Computed values

We ran DFT (r2SCAN) on S substituting for Al at the metastable form of the coincidence interface of Al-terminated θ-CuAl2(001) with Ta-terminated WC-type TaN(0001) (1.08 nm² of interface per solute atom, surface cell ratio 3:15, relative rotation 15°, residual TaN strain 0.1% / -3.7%) (remark: not checked against measurements; an idealized interface, with no sites tried inside the TaN; the clean interface may be only metastable; the fracture surfaces are metastable; the host has moments that may be an artifact; the conductor would break within itself first) and found that its segregation energy at the TaN fracture surface relative to substitutional solute in bulk CuAl2 (negative if favourable) is -4.67 eV.